Calculated properties

r²SCAN gives the sigma 9 asymmetric [1$\bar{1}$0] tilt boundary between the (771) and ($\bar{5}$$\bar{5}$7) faces of two fcc Ag grains (remark: a lower structure may exist) a shortest silver-silver distance of 2.66 Å.